First-principles data

monoclinic AlNaRb$_2$O$_3$ (space group C2/m) by r2SCAN+SOC => valence spin splitting 0.00 meV, valence spin splitting coefficient α 0.00 eV Å, conduction spin splitting 0.00 meV, conduction spin splitting coefficient α 0.00 eV Å
monoclinic InNaK$_2$Cl$_6$ (space group P2$_1$/c) by r2SCAN+SOC => valence spin splitting 0.00 meV, valence spin splitting coefficient α 0.00 eV Å, conduction spin splitting 0.00 meV, conduction spin splitting coefficient α 0.00 eV Å
rhombohedral Ag$_2$TeBr$_6$ (space group R-3) by r2SCAN+SOC => valence spin splitting 0.00 meV, valence spin splitting coefficient α 0.00 eV Å, conduction spin splitting 0.00 meV, conduction spin splitting coefficient α 0.00 eV Å
monoclinic PdTl$_2$I$_2$Br$_4$ (space group C2/m) by r2SCAN+SOC => valence spin splitting 0.00 meV, valence spin splitting coefficient α 0.00 eV Å, conduction spin splitting 0.00 meV, conduction spin splitting coefficient α 0.00 eV Å
triclinic HgMgP$_2$O$_7$ (space group P-1) by r2SCAN+SOC => valence spin splitting 0.00 meV, valence spin splitting coefficient α 0.00 eV Å, conduction spin splitting 0.00 meV, conduction spin splitting coefficient α 0.00 eV Å
orthorhombic ZnCaO$_2$ (space group Pnma) by r2SCAN+SOC => valence spin splitting 0.00 meV, valence spin splitting coefficient α 0.00 eV Å, conduction spin splitting 0.00 meV, conduction spin splitting coefficient α 0.00 eV Å
CaGeSe2 (space group Pmc21) by r2SCAN+SOC => valence spin splitting 20 meV, conduction spin splitting 21 meV
Ti2NiPdGe2 (space group Pm) by r2SCAN+SOC => valence spin splitting 0.00 meV, conduction spin splitting 0.00 meV